Simulation summary

rock-salt VC [Fm-3m], -2% biaxial strain in the (001) plane | r²SCAN | density of states within about 0.2 eV of the Fermi level: 0.518 states/eV per atom | mean Fermi velocity: 5.050 10⁵ m/s | energy relative to the unstrained cell: 18.18 meV/atom | mean in-plane stress, positive in tension: -16.99 GPa
PtCo₂Si₆ [Immm] | RPBE | density of states within about 0.2 eV of the Fermi level: 0.281 states/eV per atom
Lu6AuIn [Pm-3] | PBE | density of states within about 0.2 eV of the Fermi level: 1.121 states/eV per atom
Ni₂PtCo [R-3m] | vdW-DF | density of states within about 0.2 eV of the Fermi level: 1.332 states/eV per atom | mean Fermi velocity: 2.891 10⁵ m/s | spin polarisation near the Fermi level: -73.01 % | largest spin moment on one atom: 1.787 μB
NbAlAs₂Cl₂ [P2/m] | PBE+D3(BJ) | density of states within about 0.2 eV of the Fermi level: 0.411 states/eV per atom
MnSiSb₂ [P3m1], under biaxial strain of -1.5% in the (0001) plane | LDA | density of states within about 0.2 eV of the Fermi level: 0.603 states/eV per atom | mean Fermi velocity: 3.273 10⁵ m/s | spin polarisation near the Fermi level: -49.76 % | largest spin moment on one atom: 3.012 μB | energy relative to the unstrained cell: 2.490 meV/atom | mean in-plane stress, positive in tension: -1.015 GPa
Al₂YSi₂ [P-3m1] | SCAN | density of states within about 0.2 eV of the Fermi level: 0.305 states/eV per atom
MnFe3 [Pm-3m] | PBEsol (remark: doubtful) | density of states within about 0.2 eV of the Fermi level: 1.593 states/eV per atom | mean Fermi velocity: 2.835 10⁵ m/s | shear modulus (Hill average): 171.5 GPa | Young's modulus (Hill average): 436.1 GPa | elastic constant C11: 447.8 GPa | elastic constant C12: 253.5 GPa
Al₃IrRu₄NbTi [Amm2], under biaxial strain of -2.25% in the (100) plane | vdW-DF-cx (remark: doubtful) | density of states within about 0.2 eV of the Fermi level: 0.394 states/eV per atom
Co₂Fe [P-6m2], under biaxial strain of -2.4% in the (0001) plane | PBEsol (remark: doubtful) | density of states within about 0.2 eV of the Fermi level: 1.381 states/eV per atom | spin polarisation near the Fermi level: -7.87 % | largest spin moment on one atom: 1.558 μB | energy relative to the unstrained cell: 7.791 meV/atom | mean in-plane stress, positive in tension: -16.20 GPa
NbRuN₂ [P3m1] | rSCAN | density of states within about 0.2 eV of the Fermi level: 0.403 states/eV per atom
AlCuPt₂ [P4/mmm], uniaxial strain ∥ [110]: +3% | PBEsol | density of states within about 0.2 eV of the Fermi level: 0.170 states/eV per atom | mean Fermi velocity: 6.494 10⁵ m/s
In₃Sb [Pmm2], under biaxial strain of -1.2% in the (100) plane | LDA (remark: doubtful) | density of states within about 0.2 eV of the Fermi level: 0.488 states/eV per atom | mean Fermi velocity: 7.957 10⁵ m/s | energy relative to the unstrained cell: 2.467 meV/atom
Sn₄InPdAu₂ [P2/m] | PBEsol | density of states within about 0.2 eV of the Fermi level: 0.428 states/eV per atom
NiAs-type zirconium monotelluride [P6₃/mmc] | PBEsol | density of states within about 0.2 eV of the Fermi level: 0.375 states/eV per atom
TiW [R3] | PBE | density of states within about 0.2 eV of the Fermi level: 0.921 states/eV per atom
ScTl2P2As [P-6m2] | r²SCAN | density of states within about 0.2 eV of the Fermi level: 0.219 states/eV per atom
NiPdPtRu [Pmmm], +1.5% shear, axes [001] and [010] | PBE | density of states within about 0.2 eV of the Fermi level: 1.500 states/eV per atom
Hf2S2SeTe, sheet, -2.4% biaxial strain in its plane | PBEsol | density of states within about 0.2 eV of the Fermi level: 0.190 states/eV per atom | energy relative to the unstrained cell: 11.70 meV/atom | mean in-plane stress, positive in tension: -1.919 N/m
hexagonal rhenium diboride | LAK | density of states within about 0.2 eV of the Fermi level: 0.200 states/eV per atom
NbSn₂Se₃Te₃ [P3m1] | PBE+D3(BJ) | density of states within about 0.2 eV of the Fermi level: 0.597 states/eV per atom
IrTiHf₂Si₄ [Pm], uniaxially strained by -2.25% along [010], zero transverse strain | rSCAN | density of states within about 0.2 eV of the Fermi level: 0.385 states/eV per atom
Ga3Zn [Pm-3m] | PBEsol | density of states within about 0.2 eV of the Fermi level: 0.331 states/eV per atom | mean Fermi velocity: 15.40 10⁵ m/s
Zn₂SrGe₂ [I4/mmm], at 0.5 GPa | LDA | density of states within about 0.2 eV of the Fermi level: 0.234 states/eV per atom
MgRuP2 [R3m], at 4 GPa | PW91 | density of states within about 0.2 eV of the Fermi level: 0.829 states/eV per atom | mean Fermi velocity: 3.504 10⁵ m/s
Sn₃Ag [Pm-3m], +1.5% shear, axes [001] and [110] | PBEsol (remark: doubtful) | density of states within about 0.2 eV of the Fermi level: 0.385 states/eV per atom
NbPCl [P-6m2] | optB88-vdW | density of states within about 0.2 eV of the Fermi level: 0.526 states/eV per atom
tungsten mononitride [P6₃/mmc] | AM05 | density of states within about 0.2 eV of the Fermi level: 0.303 states/eV per atom
WNbCN [Pmm2], (010)-plane biaxial strain: -4.5%, cell clamped out of plane | LDA | density of states within about 0.2 eV of the Fermi level: 0.114 states/eV per atom
Sn₃Au [Pm-3m] | PBEsol (remark: doubtful) | density of states within about 0.2 eV of the Fermi level: 0.331 states/eV per atom | mean Fermi velocity: 10.23 10⁵ m/s
PdCoGe [P4/nmm] | MS2 | density of states within about 0.2 eV of the Fermi level: 0.328 states/eV per atom | spin polarisation near the Fermi level: -48.30 % | largest spin moment on one atom: 1.023 μB
Co₂Pd₂GeSi₃ [Pm] | PBE | density of states within about 0.2 eV of the Fermi level: 0.344 states/eV per atom